Simulation summary

Formula; Symmetry; Case; Method; Remark; Result
YSc₄; C2/m; neutral scandium-on-yttrium antisite (ScY), 30 atoms/cell; r²SCAN; -; "average outward breathing displacement of the defect's nearest neighbours -0.041 Å; largest host-atom relaxation distance 0.049 Å"
GaAlPSb; P2/m; neutral gallium vacancy (VGa), relative to the pure elements, supercell of 32 atoms; PBEsol; -; formation energy 0.64 eV
SrRh₂SiAs; I4mm; (100) facet, 8.2 Å slab; HSE06; -; density of states within about 0.2 eV of the Fermi energy 0.398 states/eV per atom
Y2PdAuAl4; Amm2; (010) surface, 4.3 Å film; PBEsol; -; vacuum work function 4.05 eV
Ta4W3Mo; Pmmm; Pb substituting for Ta (next to 4 Mo and 4 W), 1 in 16; r²SCAN; -; density of states within about 0.4 eV of the Fermi energy 0.715 states/eV per atom
Cs2PbTe2; C2/c; P substituting for Te, 1 in 12; r²SCAN; -; "unit cell dimension a 11.38 Å; unit-cell edge length b 15.68 Å; cell length c 7.804 Å; average distance from the impurity site to the 2 nearest atoms 2.697 Å; volume change per atom -1.946 %"
MnBiS₂Br; C2/m; neutral bismuth-on-sulfur antisite (BiS) (3-fold site), 30 atoms/cell; PBEsol; not the ground state; "net spin magnetisation per cell 29 μ_B; maximum spin magnetic moment on a single atom 4.316 μ_B"
Ta₃Mo₃S₅NSe₆; -; two-dimensional crystal, dopants close together; mBEEF; doubtful: the cells may differ in a second way, such as a distortion that only some of them made, so their differences needn't come from the stated change; density of states within about 0.4 eV of the Fermi energy 0.375 states/eV per atom